{"compound": "Pt₃Au₂Ga₆Al₄", "space_group": "R3̄m", "method": "DFT (r2SCAN)", "enthalpy of formation [eV/atom]": -0.61}
{"compound": "sodium fluoride (NaF)", "space_group": "Pm3̄m", "method": "DFT (r2SCAN)", "enthalpy of formation [eV/atom]": -2.81, "measured": "NaF (rock-salt, Fm-3m): formation enthalpy -136 kcal/mol"}